First-principles data

1. Mg-Nb-Os-Ga compound MgNbOsGa (space group F-43m, #216), neutral niobium on the magnesium site, 32-atom cell: DD-RSH-CAM (remark: doubtful) total magnetization of the cell 0.499 μ_B, largest atomic spin magnetic moment 0.222 μ_B